Calculated properties

MgCdHgSe3 [P3m1], -0.8% biaxial strain in the (11-20) plane | HSE06@PBE | calculated band gap: 1.04 eV
BiSbTe3 [R3m], -1.5% biaxial strain in the (0001) plane | DFT-HSE06 | calculated band gap: 0.40 eV